r2SCAN+U predicts that Cs3PuCl7 in Cm has an absolute value of the spin moment μS at the Pu site (SOC included) of 3.68 Bohr magnetons and a net μ_spin (SOC) of 3.85 μB per formula unit.